With GGA-PBEsol, we obtain for Zr5C2N3 (I4/mmm, No. 139) a density of states within about 0.4 eV of the Fermi energy of 0.269 states/eV per atom.